Computed values

With DFT (r2SCAN), we obtain for MoCo₂PtSi₅ (Cm) a mean distance from the Pt site to its 8 nearest neighbours of 2.485 Å.

Calculations on MnPt2Co3 (C2/m) with DFT (PBEsol) yield a mean distance from the Pt site to its 8 nearest neighbours of 2.576 Å.